* Mg$_{2}$ZnWO$_{6}$ in #146: PBEsol theoretical widest gap in the density of states around E$_{F}$ 3.004 eV, theoretical energy gap between occupied and unoccupied states 3.004 eV